First-principles data

- CuAlSO (P2/m): LDA+U (remark: doubtful: it includes the strain energy of another functional's geometry) mixing enthalpy with respect to R-3m CuAlO2 and R-3m CuAlS2 202.8 meV/atom